Simulation summary

Formula  Space group  System  Theory  Remark  Result
ZrCdMg2  P4/mmm, tetragonal  -  DFT (LDA)  -  DOS within ~0.2 eV of E_F 0.786 states/eV per atom; average electron speed at the Fermi level 3.711 10⁵ m/s
LiAg2PS4  I-42m, tetragonal  -  PET-OMat-S (machine-learned potential)  -  elastic stiffness coefficient c44 21.44 GPa; polycrystalline Poisson's ratio ν (Hill average) 0.350; v_L (polycrystal) 4.125 km/s; shear sound speed (polycrystalline) 1.982 km/s; Debye temperature Θ_D from the average sound velocity 238.1 K
LaIrSbO6  P-31m, trigonal  -  DFT-PBEsol  -  net magnetic moment μ 0.11 μB per atom
Sc3C2  P-3m1, trigonal  -  DFT-PBEsol  -  bulk modulus B_0 72 GPa
Ni3Fe2Co  Amm2, orthorhombic  -  MEAM (force field)  without LO-TO splitting  top zone-centre optical mode 291 cm-1
Ba2GaNbO6  Fm-3m, cubic  -  MACE-MPA-0+D3(BJ) (machine-learned potential)  -  bulk modulus B_0 152 GPa
MnNi3S4  P-43m, cubic  -  PBEsol+DMFT  -  largest lasting magnetic moment of any d shell in the paramagnetic regime 0.148 Bohr magnetons; instantaneous d-shell moment (maximum over sites) 1.988 Bohr magnetons; quasiparticle mass enhancement 1.344
CsCl-type YSb  Pm-3m  -  LAK  doubtful  average electron speed at the Fermi level 3.538 10⁵ m/s
Au6Ni5  Immm, orthorhombic  -  DFT-PBEsol  doubtful: it relaxed to a cell whose proportions differ from the given one's by over 8%  E_f 0.13 eV per atom
Hf2ZrVN4  Pmmm, orthorhombic  pressurized to 3 GPa  DFT-r2SCAN  -  DOS within ~0.2 eV of E_F 0.270 states/eV per atom; near-E_F spin polarization -4.30 %; maximum spin magnetic moment on a single atom 1.932 Bohr magnetons
Ag3Ge  P63/mmc, hexagonal  -  PET-OMat-S (machine-learned potential)  -  shear modulus (VRH average) 8.40 GPa; isotropic Young's modulus in the Voigt–Reuss–Hill (VRH) scheme 24.32 GPa; elastic stiffness coefficient c11 95.83 GPa; elastic stiffness coefficient c12 78.22 GPa; elastic stiffness coefficient c13 60.81 GPa; elastic stiffness coefficient c33 98.25 GPa
PbB2Se4  I422, tetragonal  -  DFT-r2SCAN  -  calculated minimum direct band gap 2.272 eV
Ag5Al2  I4/mmm  -  optB88-vdW  -  volume 16.9 Å³/atom
Ba6NiCu  P-31c  -  PET-OMat-S (machine-learned potential)  -  elastic stiffness coefficient c44 6.40 GPa; polycrystalline Poisson's ratio ν (Hill average) 0.265; v_L (polycrystal) 2.300 km/s; shear sound speed (polycrystalline) 1.301 km/s; Debye temperature Θ_D from the average sound velocity 117.0 K
CsBaP  F-43m, cubic  -  DFT-PBEsol  doubtful  average ε_∞ 7.807; directionally averaged long-wavelength refractive index 2.794
BaSr3Zr4O12  P-42m, tetragonal  +1% biaxial strain parallel to (001)  PBE0  -  calculated minimum direct band gap 5.822 eV
InTe2  P-3m1, trigonal  -  DFT-r2SCAN  -  lattice parameter along the a axis 4.346 Å; lattice parameter c 5.622 Å; mass per unit volume 6.681 g cm⁻³; average nearest-neighbor distance ⟨d_NN⟩ 2.999 Å; minimum first-shell coordination distance d_min of Te 2.999 Å; maximum distance from Te to its first-shell neighbors 3.430 Å
HfTiMo2O10  P-1, triclinic  +1.6% strain applied along the [001] axis  DFT-r2SCAN  -  electron band mass 1.15 m₀
RhNi4  I4/mmm, tetragonal  -  DFT-HSE06  doubtful: it includes the strain energy of another functional's geometry  E_f -0.04 eV per atom
Sn3Si3N8  R3  -  PET-OMat-S (machine-learned potential)  without LO-TO splitting  top zone-centre optical mode 920 cm-1
TaNb2WSe8  Pmm2, orthorhombic  -  rVV10  without LO-TO splitting  top zone-centre optical mode 281 cm-1
RhCo3Ni2Ga6  I4/mmm  -1.5% biaxial strain in the (110) plane  DFT-PBEsol  -  calculated VBM–CBM gap 0.00 eV
C3H3BrN2O3  P21/m, monoclinic  pressurized to 6 GPa  PET-OMat-S+D3(BJ) (machine-learned potential)  -  volume 9.4 Å³/atom
WMoCo8Al2  P3m1, trigonal  -  HISS  -  net magnetic moment μ 1.25 μB per atom